IGZO (P2/m, no. 10), substitutional Rh on the Ga site, Ga and Zn ordered in rows, charge 0, spin 1, about Cs symmetry, nucleus: Rh with 5 O at 2.01 to 2.05 Å, part of the defect and with the most spin by PBEsol on HSE06 geometries (remark: transition-metal guests' couplings missed their lab check; the orbital term is left out, and may be large) => isotropic ¹⁰³Rh hyperfine coupling a 31.5 MHz, axial ¹⁰³Rh hyperfine coupling b (A∥ = a + 2b) 22.3 MHz
magnesium oxide, substitutional Rh on the Mg site, charge 0, spin 1/2, about D4h symmetry, nucleus: Rh with 6 O at 2.12 to 2.28 Å, part of the defect and with the most spin by DD-PBE0 on HSE06 geometries (remark: transition-metal guests' couplings missed their lab check; the orbital term is left out, and may be large) => isotropic ¹⁰³Rh hyperfine coupling a 56.1 MHz, axial ¹⁰³Rh hyperfine coupling b (A∥ = a + 2b) -26.4 MHz
3C-silicon carbide (F4̄3m, no. 216), substitutional Rh on the Si site, 3C polytype, charge 0, spin 1/2, about C3v symmetry, nucleus: Rh with 4 C at 1.99 to 2.03 Å, part of the defect and with the most spin by HSE06 (remark: transition-metal guests' couplings missed their lab check; the orbital term is left out, and may be large) => isotropic ¹⁰³Rh hyperfine coupling a 18.1 MHz, axial ¹⁰³Rh hyperfine coupling b (A∥ = a + 2b) -21.9 MHz